{"formula": "BeP₂Si", "sg": "I4̄2d", "xc": "HSE06", "cell volume per atom [Å3/atom]": 16.5}
{"formula": "BaScLiSSe2", "sg": "Cmcm", "case": "-1% biaxial strain in the (100) plane", "xc": "GW (G₀W₀@r2SCAN)", "calculated direct band gap [eV]": 2.828}